Task: estimate the MACE-MPA-0+D3(BJ) (machine-learned potential) result for Ga2Al2AsP3 (Pm).
Answer: formation energy -0.47 eV/atom

Task: estimate the LDA result for a neutral F_{i} center in rhombohedral AlInO3 (R3c) (40-atom cell, from the pure elements) (remark: doubtful: it includes the strain energy of another functional's geometry).
Answer: formation energy 0.93 eV

Q: What does HSE06 give for Hg substituting for B in Na3BN2 (P21/c) (1 in 4) (remark: doubtful)?
A: The calculated widest gap near the Fermi level is 1.338 eV.

Q: What does r2SCAN+rVV10 give for Co3Si2 (P-6m2)?
A: The density of states within about 0.2 eV of the Fermi level is 0.627 states/eV per atom, the spin polarisation near the Fermi level is -26.18 % and the largest spin moment on one atom is 1.059 μB.

Q: What does r2SCAN+D3(BJ) give for the (100) surface of Sr2ZrTiO6 (I4/m) (11.2 Å film) (remark: doubtful: it includes the strain energy of another functional's geometry)?
A: The surface energy is 1.42 J/m2.

Task: estimate the PBE result for the (0 1 0) facet of monoclinic Al3Ag (C2/m) (7.4 Å film).
Answer: surface energy 0.82 J/m2

Q: What does HSE06@PBE give for the (11-20) facet of rhombohedral CsBrF6 (R-3) (4.0 Å film)?
A: The electron affinity is 4.01 eV.

Task: estimate the PBEsol result for the (0001) surface of AuCu3O2 (R-3m) (11.6 Å film).
Answer: ionization energy 5.09 eV

Q: What does PBE give for a neutral Ge_{Si} center (site 5 of 12) in triclinic SnGe3Si12 (P1) (32-atom cell, from the pure elements) (remark: doubtful: it includes the strain energy of another functional's geometry)?
A: The formation energy is 0.03 eV.

Q: What does PBE give for a P_{C} center in rhombohedral ZnSiCS (R3m) (1 in 7)?
A: The lattice constant a is 3.559 Å, the lattice constant c is 18.84 Å, the mean distance from the doped site to its nearest neighbour is 2.146 Å and the change in volume per atom is 3.678 %.

Task: estimate the PBEsol result for the (1 1 0) facet of tetragonal V2N (I4_1/amd) (7.0 Å film).
Answer: work function 3.65 eV

Task: estimate the PBEsol result for the (0 1 0) facet of monoclinic Al2In2N3P (Cm) (5.3 Å film).
Answer: electron affinity 4.53 eV

Q: What does PBEsol give for the (0 1 0) facet of monoclinic PdPtGeSi (P2_1/m) (5.4 Å film)?
A: The density of states within about 0.2 eV of the Fermi level is 0.448 states/eV per atom.

Task: estimate the PBEsol result for the (100) surface of WMo (Cmmm) (9.4 Å film).
Answer: surface energy 3.94 J/m2

Task: estimate the PBE result for the (11-20) facet of CuPt-type Ga2AsSb (10.6 Å film).
Answer: surface energy 0.44 J/m2

Task: estimate the LDA result for O substituting for Cl in ZrNCl (R-3m) (1 in 8) (remark: doubtful).
Answer: net spin moment of the cell 0.157 μB and largest spin moment on one atom 0.039 μB

Task: estimate the PBEsol result for the (0 0 1) facet of C54 TiSi2 (Fddd) (6.4 Å film).
Answer: surface energy 2.15 J/m2

Task: estimate the LDA result for the (1 0 0) facet of orthorhombic MoWSi4 (Cmmm) (4.5 Å film).
Answer: work function 4.53 eV

Task: estimate the PBE result for the (11-20) facet of rhombohedral ZnCdSeTe (R3m) (19.7 Å film).
Answer: mean distance to the nearest neighbour 2.561 Å, distance between the film's outermost nuclei 17.90 Å and shortest distance between two atoms 2.408 Å

Q: What does PBE give for As substituting for C in Si7C (R3) (1 in 4)?
A: The density of states within about 0.4 eV of the Fermi level is 0.200 states/eV per atom.

Q: What does PET-OMat-S (machine-learned potential) give for a neutral Al_{As} center (3-fold site) in rhombohedral AlB3P2As2 (R3m) (32-atom cell, from the pure elements)?
A: The formation energy is 2.30 eV.

Task: estimate the rev-vdW-DF2 result for the (0 1 0) facet of orthorhombic NbTaTiC3 (Imm2) (4.4 Å film).
Answer: work function 3.76 eV

Task: estimate the PBE+D3(BJ) result for a 2D form of monoclinic TaHfS2Te2 (P2/m) (2 layers).
Answer: cleavage energy 0.57 J/m2

Task: estimate the SevenNet-0 (machine-learned potential) result for a neutral V_{Ni} center in cubic Fe4NiCo3 (Im-3m) (32-atom cell, from the pure elements).
Answer: formation energy 0.99 eV